Computed values

| Compound | Case | Method | Remark | Result |
|---|---|---|---|---|
| an N vacancy with added F near the interface of Al2SiO5 on GaN(0001) | 0.8 Å into the GaN from interface 2, the N face, (000-1), of GaN against Al2SiO5 | HSE06 | one site in one model; includes a wider rearrangement of the stack; not checked against measurements | ΔE_rxn for passivation at EF = (EC + EV)/2 of GaN (molecular F2 reservoir, negative = exothermic) -4.51 eV; HF-based passivation reaction energy with 1/2 H2 by-product (negative if exothermic), Fermi energy at mid-gap of GaN -1.61 eV |
| tungsten on the gallium site with added fluorine near the interface of a-HfO2 on a-InGaZnO4 | depth in a-InGaZnO4 = 2.8 Å, relative to interface 1 | HSE06 | one site in one model; a lower state of another sort isn't counted; its depth differs with its charge; not checked against measurements | DFT reaction energy of passivation against F2 molecules, EF at mid-gap in amorphous InGaZnO4 (negative values exothermic) -1.94 eV; passivation reaction energy with HF as source and 1/2 H2 as by-product, EF at mid-gap of amorphous InGaZnO4 (negative if exothermic) 0.97 eV |
| an O vacancy with added F near the interface of SiO2 on Si0.75Ge0.25(001) strained to Si | 5.6 Å into the amorphous SiO2 from interface 1 | r2SCAN | one site in one model; not checked against measurements | ΔE_rxn for passivation at EF = (EC + EV)/2 of Si0.75Ge0.25 (molecular F2 reservoir, negative = exothermic) -3.86 eV; HF-based passivation reaction energy with 1/2 H2 by-product (negative if exothermic), Fermi energy at mid-gap of Si0.75Ge0.25 -1.04 eV |
| defect complex of an oxygen vacancy and an added fluorine atom near the a-HfO2/a-SiO2 heterointerface | depth in a-HfO2 = 2.7 Å, relative to interface 1 | HISS | one site in one model; includes a wider rearrangement of the stack; a lower structure may be missing; not checked against measurements | DFT reaction energy of passivation against F2 molecules, EF at mid-gap in amorphous HfO2 (negative values exothermic) -4.68 eV; passivation reaction energy with HF as source and 1/2 H2 as by-product, EF at mid-gap of amorphous HfO2 (negative if exothermic) -1.64 eV |